Compound, Symmetry, System, Method, Remark, Result
Ag4SnSb, No. 123, +0.5% (110) biaxial strain, GGA-PBEsol, -, density of electronic states g(E) within roughly 0.2 eV on either side of the Fermi level 0.319 states/eV per atom; strain energy per atom 0.350 meV per atom; half-trace of the in-plane stress tensor (compression negative) 0.657 GPa
TaVCu6Zn4, No. 139, +1.2% shear deformation between [110] and [001], MS-B86bl, -, density of electronic states g(E) within roughly 0.4 eV on either side of the Fermi level 0.487 states/eV per atom
HfZrO2, No. 150, -, HSE, -, V/N 12.6 Å3/atom
Zr4W4Al3Ga, No. 38, with the lattice vectors of Zr4Nb4Al3Ga, HSE12+SOC, -, computed bandgap 0.00 eV
BaCuSn, No. 187, -, GGA-PBEsol, -, minimum optical phonon frequency ω_min at the Γ point (imaginary modes negative) 76.30 cm^-1
MgVO3, Cmcm, -, rSCAN, doubtful: it includes the strain energy of another functional's geometry, formation energy per atom -2.87 eV per atom
CsNaMgO2, C2/c, -, GGA-PBEsol, -, average electron effective mass 0.32 m_0
MgZn3SeTe2S, No. 6, -, GGA-PBEsol, doubtful: the gap is so narrow that the bands may be inverted, average electron effective mass 0.10 m_0